DFT results

Q: What does r2SCAN+rVV10 with HSE06 band edges give for Vac(Sb) in Ba5Sb4 (space group Cmce) (Wyckoff position 8f (0, 0.11, 0.61), at the chemical potential limit most favorable to the defect) (remark: further charges may be stable)?
A: The formation energy in the +1 charge state with the Fermi level at the valence band maximum is 0.34 eV and the formation energy in the 0 charge state with the Fermi level at the valence band maximum is 0.69 eV.